First-principles data

FePd3Cu(001) in #63, 7.7 Å slab
functional: DFT-HSE06
density of states within about 0.2 eV of the Fermi level: 0.261 states/eV per atom
spin polarisation near the Fermi level: -17.83 %
largest spin moment on one atom: 3.793 μB